Calculated properties

r2SCAN meta-GGA predicts that the Li-Au compound Li3Au5 in Cmmm has a mean atomic volume of 15.7 Å3/atom. r2SCAN meta-GGA gives yttrium palladium gold germanide (Y2PdAu3Ge4) in P-4m2 a mean atomic volume of 19.6 Å3/atom. r2SCAN+rVV10 gives barium antimonide (BaSb3) in C2/m a mean atomic volume of 34.8 Å3/atom. r2SCAN+rVV10 gives lithium lead bismuth bromide (LiPbBiBr6) in P-31c a mean atomic volume of 31.6 Å3/atom.